We ran HSEsol on the (0001) facet of 4H-germanium (20.0 Å thick hydrogen-passivated film) and found that its calculated bandgap is 0.76 eV.
We ran PET-OMat-S (machine-learned potential) on the neutral point defect V(Ga) (next to 1 Ga and 3 Se) in a sheet of ordered GaSe₀.₅S₀.₅ (36-atom cell, chemical potentials of the pure elements) and found that its E_f is 2.08 eV.
We ran RPBE on monoclinic PZT 50/50 in No. 6 and found that its calculated largest gap near E_F is 2.339 eV and its calculated electronic gap between occupied and empty levels is 2.339 eV.
When the point defect Bi(Si) (site 2 of 2) in trigonal palladium silicide in No. 157 (substitution level 1/9) is calculated with DFT (r2SCAN) (remark: doubtful), the substitutional energy is 3.02 eV.
We ran DFT (PBE) on a thin (0001)-oriented layer of Re₃Ni (slab thickness of about 9 Å) and found that its calculated bandgap is 0.00 eV.
When a neutral Li interstitial in TiO2 in Pnma (24-atom cell) is calculated with optB88-vdW, the calculated largest gap near E_F is 2.937 eV and the calculated electronic gap between occupied and empty levels is 0.000 eV. When undoped TiO2 (phase not stated) is measured, the band gap is 3.0 eV (298 K).
We ran DFT (PBEsol) on a thin (112̄0)-oriented layer of CaAlSi (≈10-Å-thick layer with the outermost Ca substituted by Mg, indices in the ordered crystal's lattice basis) and found that its electronic DOS in a window of about ±0.2 eV centered on the Fermi energy is 0.488 states/eV per atom.
We ran HSE06@PBE on the (0001) surface of α-quartz GeO2 in P3221 (9.4 Å film) and found that its CBM depth below vacuum is 4.59 eV.
We ran DFT (PBEsol) on a two-dimensional structure of Ga₄Te₂SeS and found that its E_form is -0.40 eV atom⁻¹.
When the (010) facet of orthorhombic WMoO₅ in No. 38 (3.7-Å-thick slab) is calculated with vdW-DF2, the electronic DOS in a window of about ±0.2 eV centered on the Fermi energy is 0.351 states/eV per atom.
We ran LDA+U on a two-dimensional structure of orthorhombic chromium(III) oxychloride in No. 59 (layer number N = 1) and found that its valence band maximum below the vacuum level is 6.90 eV.
We ran optB88-vdW on the point defect Mn(Cd) in tetragonal cadmium sulfide in No. 119 (25% Mn doping, +2% biaxial strain in the (001) plane) and found that its total magnetic moment per cell is 5 μB and its maximum site-projected spin moment is 4.489 μB.
When the neutral point defect V(Se) in trigonal W₃MoS₇Se in No. 156 (48-atom cell, chemical potentials of the pure elements) is calculated with PBE+D3(BJ), the E_f is 2.65 eV.
When a neutral Co vacancy (site 2 of 2) in Co2PtCu2Al5 in P4mm (40-atom cell, from the pure elements) is calculated with PET-OMat-S (machine-learned potential), the E_f is 1.13 eV.
We ran DFT (PBE) on a neutral vanadium-on-Sb antisite defect in rhombohedral SbVC₂ in No. 160 (28-atom cell, chemical potentials of the pure elements) and found that its E_f is -0.82 eV.
When a (010) film of Ga3Sn (about 8 Å thick (on the ordered crystal's own axes), with Zn for the outermost Sn) is calculated with DFT (PBE), the calculated bandgap is 0.00 eV.